Simulation summary

## SnGe3S2Se2 (R3m, #160), (11-20) slab, 3.9 Å slab
LDA results
surface energy: 0.3 J/m²

## RbCsHCl (R3m, #160), (11-20) slab, 6.8 Å slab
SevenNet-l3i5 (machine-learned potential) results
surface energy: 0.2 J/m²

## HgAg2Br4 (I-42m, #121), (101) slab, 16.1 Å slab
r²SCAN+SOC results
remark: doubtful: it includes the strain energy of another functional's geometry
surface energy: 0.1 J/m²

## Zn5Hf4Mg (P4/mmm, #123), (110) slab, 9.1 Å slab
PBEsol results
surface energy: 1.7 J/m²

## Ga8Cu3Pd2 (Cmmm, #65), (010) slab, 12.3 Å slab
r2SCAN results
surface energy: 1.2 J/m²

## HfNiAs2 (Pnma, #62), (001) slab, 13.0 Å slab
r2SCAN results
surface energy: 1.3 J/m²

## CaO2 (Pna21, #33), (010) slab, 5.4 Å slab
TM results
remark: doubtful: it includes the strain energy of another functional's geometry
surface energy: 1.5 J/m²

## B2 RuHf (Pm-3m, #221), (110) slab, 9.1 Å slab
SevenNet-l3i5 (machine-learned potential) results
surface energy: 1.7 J/m²

## In2Y6N (Fm-3m, #225), (111) slab, 11.1 Å slab
r²SCAN+D3(BJ)-ATM results
surface energy: 1.2 J/m²

## Mg3Pt7 (C2/m), (100) surface, 20.8 Å film
SevenNet-0 (machine-learned potential) results
surface energy: 1.3 J/m²

## AlGaIrCa (R3m, #160), (11-20) slab, 8.5 Å slab
vdW-DF-cx results
remark: doubtful: it includes the strain energy of another functional's geometry
surface energy: 1.5 J/m²

## Pd4CuSn (C2/m), (010) surface, 17.2 Å film
r2SCAN results
surface energy: 1.5 J/m²

## BiFr2F6 (P-3m1, #164), (10-10) slab, 11.4 Å slab
r²SCAN+SOC results
remark: doubtful: it includes the strain energy of another functional's geometry
surface energy: 0.2 J/m²

## InHgPSe (R3m, #160), (11-20) slab, 10.5 Å slab
PET-OMat-S (machine-learned potential) results
surface energy: 0.3 J/m²

## VHfO4 (C2/m, #12), (100) slab, 12.1 Å slab
r2SCAN results
surface energy: 1.1 J/m²

## LiCsTeCl6 (P312, #149), (11-20) slab, 6.6 Å slab
WC results
remark: doubtful: it includes the strain energy of another functional's geometry
surface energy: 0.2 J/m²